{"formula": "monoclinic ZrO2", "sg": "P21/c", "case": "Ir_Zr defect, charge +3, spin 2, about C1 symmetry, nucleus: Zr with 7 O at 2.04 to 2.26 Å, 3.23 Å from the atom with the most spin", "xc": "r²SCAN on HSE06 geometries", "remark": "hardly checked against measurements for such a metal; the isotropic part lacks core polarization; in a test radical the isotropic part was over 25% off the all-electron value", "Zr-91 spin-dipolar hyperfine constant A_dip (A∥ = A_iso + 2A_dip) [MHz]": -0.89}